Calculated properties

With r2SCAN+rVV10 with HSE06 band edges, we obtain for Cmce Ba5Sb4(100) on F-43m ScAuSn(100) a valence band offset ΔEv (positive if lower in ScAuSn) of -0.590 eV and a conduction band offset ΔEc (positive if lower in ScAuSn) of -0.0319 eV.

With r2SCAN+rVV10 with HSE06 band edges, we obtain for a SrSn2As2 (0001) (R-3m) contact to MgO (100) (Fm-3m) (remark: this method failed a lab check: a barrier's change between two metals on one substrate) a φBn of 3.92 eV and a φBp of 2.78 eV.

Calculations on Ag3O [P-31m] with DFT (r2SCAN) yield a ρ of 9.25 g/cm^3, an E_hull (compound itself excluded from the hull) of -17 meV/atom, an atomization energy per atom of 2.99 eV/atom and a DOS at EF of 0.14 per eV per atom.

Calculations on the RhBr3 bilayer with r2SCAN+rVV10 yield a reversible work of separation per unit interface area of 0.229 J m-2, an in-plane interlayer spring constant per unit area (k∥) of 11.0 GPa/nm and an interlayer gap measured between outermost atom centers of 3.22 Å.

With HSE06 + spin-orbit coupling, we obtain for In0.1875Al0.0625Ga0.75Sb/Al0.4375Ga0.5625Sb on AlSb(110) a conduction band offset ΔEc (positive if lower in In0.1875Al0.0625Ga0.75Sb) of 0.370 eV, a valence band offset ΔEv (positive if lower in Al0.4375Ga0.5625Sb) of 0.194 eV, a calculated energy gap of In0.1875Al0.0625Ga0.75Sb of 0.490 eV and a calculated energy gap of Al0.4375Ga0.5625Sb of 1.05 eV.

Calculations on Rh4Ir5 [I4/mmm] with DFT (r2SCAN) yield a work of adhesion on sapphire(0001) (r2SCAN) of 1.37 J m-2, an interface energy γ_int on (0001) sapphire from r²SCAN of 2.95 J m-2 and a wetting ratio on sapphire(0001) (r2SCAN) of 0.28.

Calculations on P-31m CaSb2O6(10-11) on P63mc ZnO(10-10) with r2SCAN+rVV10 yield a work of separation (WoS) of 1.24 J m-2, a shortest nearest-neighbour distance across the interface of 1.97 Å and a dipole potential step across the interface of 0.473 eV.

Calculations on the TbZn (110) (Pm-3m)/TaO2 (100) (P4_2/mnm) interface, fit 2 with r2SCAN+rVV10 yield a work of separation (WoS) of 2.19 J m-2, a shortest nearest-neighbour distance across the interface of 2.11 Å and a ΔΦ (TbZn relative to TaO2) of -0.729 eV.

Calculations on the Zr2Ni (110) (I4/mcm)/TmTl (110) (Pm-3m) interface, fit 2 with r2SCAN+rVV10 yield a work of separation (WoS) of 2.54 J m-2, a shortest nearest-neighbour distance across the interface of 2.94 Å and a ΔΦ (Zr2Ni relative to TmTl) of -0.319 eV.

With r2SCAN+rVV10, we obtain for the Li3NbO4 (110) (I-43m)/InGaAs2 (100) (P-4m2) [zincblende (110)] interface a work of separation (WoS) of 0.524 J m-2, a shortest nearest-neighbour distance across the interface of 2.01 Å and a dipole potential step across the interface of -1.26 eV.

Calculations on the BaTiO3 (100) (Amm2)/Rb2Se3 (010) (Cmc2_1) interface with r2SCAN+rVV10 yield a work of separation (WoS) of 0.864 J m-2 and a shortest nearest-neighbour distance across the interface of 2.68 Å.

With r2SCAN with HSE06 band edges, we obtain for a Tl/Ge (111) Schottky junction a φBn of 0.611 eV and a φBp of 0.0420 eV.

Calculations on Cu2ZnSiS4 (010) (Pmn2_1) deposited on NaInSe2 (01-12) (R-3m) with r2SCAN+rVV10 with HSE06 band edges yield a valence band offset ΔEv (positive if lower in NaInSe2) of 1.14 eV and a conduction band offset ΔEc (positive if lower in NaInSe2) of 2.06 eV.

Calculations on LuN (100) (Fm-3m) deposited on Lu2Si2O7 (110) (C2/m) with r2SCAN+rVV10 with HSE06 band edges yield a valence band offset ΔEv (positive if lower in Lu2Si2O7) of 3.79 eV and a conduction band offset ΔEc (positive if lower in Lu2Si2O7) of -1.87 eV.

With DFT (r2SCAN), we obtain for Ni alloyed with Mo (T = 600 K) a grain boundary segregation free energy of -0.243 eV, a ΔE_seg (deepest site) of -0.337 eV and a volume change per dissolved impurity atom of 5.11 Å³.

With HSE06 + spin-orbit coupling, we obtain for In0.875Ga0.125As0.875Sb0.125/GaSb on GaSb(001) a conduction band offset ΔEc (positive if lower in In0.875Ga0.125As0.875Sb0.125) of 0.868 eV, a valence band offset ΔEv (positive if lower in GaSb) of -0.421 eV, a calculated energy gap of In0.875Ga0.125As0.875Sb0.125 of 0.143 eV and a calculated energy gap of GaSb of 0.589 eV.